- Pb2Pd(101) slab in No. 140, 9.1 Å thin film: LDA (remark: doubtful) density of states N(E) averaged over approximately EF ± 0.2 eV 0.550 states/eV per atom
- NiCoTiSi2 in No. 119: GGA-PBE density of states N(E) averaged over approximately EF ± 0.2 eV 0.762 states/eV per atom
- Pd2SrAs2(100) slab in No. 129, 6.7 Å thin film: GGA-PBE density of states N(E) averaged over approximately EF ± 0.2 eV 0.741 states/eV per atom
- PdNb2S3Se3 in Cm, sheet, 1 layer: r²SCAN+D3(BJ) density of states N(E) averaged over approximately EF ± 0.2 eV 0.155 states/eV per atom
- PdCoSi2 in No. 4: LDA density of states N(E) averaged over approximately EF ± 0.2 eV 0.421 states/eV per atom
- D019 SnNi3(0001) slab, 10.5 Å thin film: WC (remark: doubtful) density of states N(E) averaged over approximately EF ± 0.2 eV 0.846 states/eV per atom
- SbNbSe4 in No. 10, two-dimensional structure, 1L: GGA-PBE density of states N(E) averaged over approximately EF ± 0.2 eV 0.210 states/eV per atom
- RhO2 (rhodium dioxide) in No. 136, (100) surface, 4.5 Å thin film: GGA-PBE density of states N(E) averaged over approximately EF ± 0.2 eV 1.062 states/eV per atom
- RhLaSi3 in No. 107: rev-vdW-DF2 density of states N(E) averaged over approximately EF ± 0.2 eV 0.337 states/eV per atom
- VTa5C6(100) slab in No. 12, 13.2 Å thin film: LDA density of states N(E) averaged over approximately EF ± 0.2 eV 0.317 states/eV per atom
- CuCo(10-10) slab in No. 164, 8.6 Å thin film: LDA (VWN) density of states N(E) averaged over approximately EF ± 0.2 eV 0.720 states/eV per atom, spin polarization P close to the Fermi level -50.29 %, highest spin magnetic moment among all atomic sites 1.677 μB
- Ta2HfC3(10-10) slab in No. 164, 5.5 Å thin film: GGA-PBEsol density of states N(E) averaged over approximately EF ± 0.2 eV 0.557 states/eV per atom
- Ag3Mg(100) slab in No. 139, 10.2 Å thin film: r²SCAN density of states N(E) averaged over approximately EF ± 0.2 eV 0.371 states/eV per atom
- mitrofanovite Pt3Te4(10-11) slab, 6.9 Å thin film: GGA-PBEsol density of states N(E) averaged over approximately EF ± 0.2 eV 0.412 states/eV per atom
- Ru2FeSn in Fm-3m, (110) surface, 8.7 Å film: GGA-PBEsol density of states N(E) averaged over approximately EF ± 0.2 eV 1.043 states/eV per atom, spin polarization P close to the Fermi level 23.67 %, highest spin magnetic moment among all atomic sites 2.919 μB
- C3Si5(11-20) slab in No. 160, 7.9 Å thin film: GGA-PBE density of states N(E) averaged over approximately EF ± 0.2 eV 0.290 states/eV per atom